First-principles data

Task: estimate the DFT (PBE) result for In2CdSe2Te2 (space group No. 5) (-3% uniaxial strain parallel to [100]).
Answer: hole mass (harmonic mean over directions) 0.162 m_e, energy relative to the unstrained cell 4.776 meV/atom and uniaxial stress, positive in tension -1.479 GPa

Task: estimate the DFT (LDA) result for HgZnCd2Mg2Te6 (space group No. 5) (biaxially strained by +1% in the (100) plane).
Answer: hole mass (harmonic mean over directions) 0.182 m_e, energy relative to the unstrained cell 0.832 meV/atom and mean in-plane stress, positive in tension 0.419 GPa